Computed values

Crystal & Space group & System & expt. & Theory & Result \\
\hline
orthorhombic Lu$_2$O$_2$Cl$_5$ & Cmmm & at the lattice parameters of U$_2$O$_2$Cl$_5$ & - & r2SCAN & D(E) averaged from about 0.2 eV below to about 0.2 eV above E$_F$ 1.891 states/eV per atom \\
monoclinic Hg$_2$InGa$_4$ & C2/m & - & - & optB88-vdW & D(E) averaged from about 0.2 eV below to about 0.2 eV above E$_F$ 0.409 states/eV per atom \\
monoclinic Ni$_2$Fe & P2/m & - & - & r2SCAN & D(E) averaged from about 0.2 eV below to about 0.2 eV above E$_F$ 0.751 states/eV per atom; spin polarization ratio near the Fermi energy -64.64 %; maximum spin magnetic moment on a single atom 2.936 μB \\
cubic AuCu & Pm$\bar{3}$m & (001) plane strained biaxially by -2.4% & - & LDA & D(E) averaged from about 0.2 eV below to about 0.2 eV above E$_F$ 0.308 states/eV per atom; average v$_F$ 10.50 10⁵ m/s \\
monoclinic InGa$_2$AlP$_2$N$_2$ & P2 & uniaxial strain ∥ [010]: +2% & - & LAK & D(E) averaged from about 0.2 eV below to about 0.2 eV above E$_F$ 0.040 states/eV per atom \\
tetragonal Cr$_2$CoGe & P4/mmm & - & - & PBEsol+SOC & D(E) averaged from about 0.2 eV below to about 0.2 eV above E$_F$ 0.935 states/eV per atom \\
tetragonal SmNiRuGe$_2$ & I$\bar{4}$m2 & - & - & PBEsol+U & D(E) averaged from about 0.2 eV below to about 0.2 eV above E$_F$ 0.543 states/eV per atom; spin polarization ratio near the Fermi energy 25.51 %; maximum spin magnetic moment on a single atom 5.645 μB \\
Hf2MnSe3S3 & Cm & on the lattice of Ti2MnSe3S3 & - & r²SCAN+rVV10 & D(E) averaged from about 0.2 eV below to about 0.2 eV above E$_F$ 0.117 states/eV per atom; spin polarization ratio near the Fermi energy 62.03 %; maximum spin magnetic moment on a single atom 3.251 μB \\
UPdSn & P63/mmc & - & UPdSn (GaGeLi type, P63mc): ordered moment 2 μB (for U, approximate value) & optB86b-vdW & D(E) averaged from about 0.2 eV below to about 0.2 eV above E$_F$ 1.473 states/eV per atom; spin polarization ratio near the Fermi energy 53.67 %; maximum spin magnetic moment on a single atom 2.558 μB \\
tetragonal Ti$_2$FeIr$_2$PdZn$_2$ & P$\bar{4}$m2 & - & - & HSE06 & D(E) averaged from about 0.2 eV below to about 0.2 eV above E$_F$ 0.124 states/eV per atom; isotropic shear modulus μ (Hill approximation) 102.2 GPa; Hill Young's modulus E$_H$ 264.5 GPa; single-crystal elastic constant C11 365.2 GPa; single-crystal elastic constant C12 106.9 GPa; single-crystal elastic constant C13 171.8 GPa \\
orthorhombic Ni$_3$Au$_2$AgSb$_2$ & Amm2 & - & - & OFR2 & D(E) averaged from about 0.2 eV below to about 0.2 eV above E$_F$ 0.515 states/eV per atom \\
cubic Sr$_2$ZrTaO$_6$ & Fm$\bar{3}$m & - & - & PBEsol & D(E) averaged from about 0.2 eV below to about 0.2 eV above E$_F$ 0.186 states/eV per atom; isotropic shear modulus μ (Hill approximation) 82.21 GPa; Hill Young's modulus E$_H$ 214.0 GPa; single-crystal elastic constant C11 372.4 GPa; single-crystal elastic constant C12 83.21 GPa; single-crystal elastic constant C44 55.27 GPa \\
tetragonal ZnGeAs$_2$ & P$\bar{4}$m2 & - & - & PBEsol & D(E) averaged from about 0.2 eV below to about 0.2 eV above E$_F$ 0.063 states/eV per atom; isotropic shear modulus μ (Hill approximation) 37.27 GPa; Hill Young's modulus E$_H$ 94.60 GPa; single-crystal elastic constant C11 120.2 GPa; single-crystal elastic constant C12 32.68 GPa; single-crystal elastic constant C13 51.23 GPa \\
tetragonal Sc$_3$PtMn$_2$ & P4/mmm & - & - & r2SCAN & D(E) averaged from about 0.2 eV below to about 0.2 eV above E$_F$ 0.944 states/eV per atom; spin polarization ratio near the Fermi energy -32.94 %; isotropic shear modulus μ (Hill approximation) 39.08 GPa; Hill Young's modulus E$_H$ 100.8 GPa; single-crystal elastic constant C11 124.3 GPa; single-crystal elastic constant C12 66.48 GPa \\
cubic LuBi & Pm$\bar{3}$m & - & - & HSE06 & D(E) averaged from about 0.2 eV below to about 0.2 eV above E$_F$ 0.498 states/eV per atom \\
orthorhombic NiAu$_4$ & Immm & at the lattice parameters of PdAu$_4$ & - & r²SCAN+rVV10 & D(E) averaged from about 0.2 eV below to about 0.2 eV above E$_F$ 0.588 states/eV per atom \\